With r2SCAN shifted to the HSE06 gap, we obtain for CsY(SeO₃)₂ (Pa3̄, no. 205) a direct absorption onset at α = 10 μm⁻¹ of 6.17 eV, an α_dir(589 nm) of 0.00 per μm and an ideal solar conversion efficiency of a 0.5 micron thick PV cell without phonon-assisted absorption of 0.0 %. With r2SCAN+U, we obtain for Li₅Cu(PO₄)(P₂O₇) (P1̄, no. 2) an onset of opposite-spin states below the top of the valence band of 0.05 eV and a width of the fully spin-polarized energy window above the CBM of 3.06 eV. With r2SCAN, we obtain for Sc₄Ge₂C (I4/mmm, no. 139) a shear elastic modulus of 68.4 GPa, a Young modulus of 166 GPa, a negative ratio of transverse to axial strain of 0.22, a theoretical density of 4.21 g/cm^3, a B of 97.3 GPa and a universal anisotropy of 0.38. Calculations on Y4RuCu2Zn (R-3m) with r2SCAN yield a calculated band-gap energy of 0.00 eV. With r2SCAN, we obtain for La₂Ni₃ (Immm, no. 71) a single-crystal elastic constant C11 of 142 GPa, a single-crystal elastic constant C12 of 71.8 GPa, a single-crystal elastic constant C13 of 63.0 GPa, a single-crystal elastic constant C22 of 111 GPa, a single-crystal elastic constant C23 of 59.5 GPa and a single-crystal elastic constant C33 of 114 GPa. With r2SCAN, we obtain for Ca₂CuAu₄Al₃ (P4̄m2, no. 115) an optical reflectivity R at 450 nm of 63 %, an optical reflectivity R at 550 nm of 75 %, an optical reflectivity R at 633 nm of 75 % and an optical reflectivity R at 650 nm of 75 %. Calculations on In₃SbTe₂ (P3̄m1, no. 164) with r2SCAN+rVV10 yield an In 5s orbital occupancy per atom of 1.4, an occupied In 5s band center relative to the Fermi level of -5.03 eV, an In 5p orbital occupancy per atom of 1.6, a Sb 5s orbital occupancy per atom of 1.5, an occupied Sb 5s band center relative to the Fermi level of -9.17 eV and a Sb 5p orbital occupancy per atom of 3.5. Calculations on Rb₂FeCl₂F₂ (C2/m, no. 12) with r2SCAN+U yield a calculated E_g^dir of 3.95 eV. Calculations on W₄MoCr (P4/mmm, no. 123) with r2SCAN yield a CIELAB lightness of 80, a CIE 1976 a* coordinate of 1, a yellowness (b*) of -1 and a CIELAB chroma of 1. With r2SCAN, we obtain for Cu₃Al (I4/mmm, no. 139) a Cu 3d orbital occupancy per atom of 9.7, an occupied Cu 3d band center relative to the Fermi level of -3.49 eV, an Al 3p orbital occupancy per atom of 2.8 and an occupied Al 3p band center relative to the Fermi level of -4.08 eV. With r2SCAN, we obtain for ScHf2Zr3 (P-62m) a plasma frequency ω_p of 3.14 eV, a Fermi velocity v_F (rms) of 3.53 ×10⁵ m/s, a ρλ of 20.7 ×10⁻¹⁶ Ω m², a min. plasma freq. of 2.55 eV, a highest plasma frequency ω_p in any direction of 3.39 eV and a resistivity × MFP along the best axis of 18.8 ×10⁻¹⁶ Ω m². Calculations on TaWB3 (Cmcm) with r2SCAN yield a (ρλ)_max (worst transport axis) of 20.3 ×10⁻¹⁶ Ω m².